DFT results

formula & case & method & remark & result \\
\hline
the aqueous oxidation of the Ge-Si bond of GeF3-SiH3 (a cluster model of SiGe) by HO2⁻ & 3 further explicit waters, etchant at 1 mol/L, an alternative to the lowest path found, multistep oxidation & PBE0-D3(BJ)/SMD//B3LYP-D4 & this method missed its lab check; rough, as a constrained structure stands in for a saddle; ωB97M-V's barriers for Ge and SiGe are far above those from measured etch rates & maximum Gibbs energy rise from the reactants or any minimum to a later transition state at 25 °C 142.4 kJ/mol \\
In-Ga-Zn oxide (amorphous, 1:4:1 metal atomic ratio) & O atom (bonded to 1 In, 2 Ga and 1 Zn; 3.97 Å from the defect) at interstitial H (charge -1; as a hydroxyl; nearest metals Ga at 2.4 Å, Zn at 2.5 Å, Ga at 2.8 Å, In at 2.8 Å and Zn at 3.0 Å) & LAK on r2SCAN geometries & such values missed their lab check; a learned potential made the glass; metals trap two of the electrons, and in HSE06 such forms are almost never as stable as charge +1 & nuclear quadrupole coupling constant C_Q of ¹⁷O 2.77 MHz \\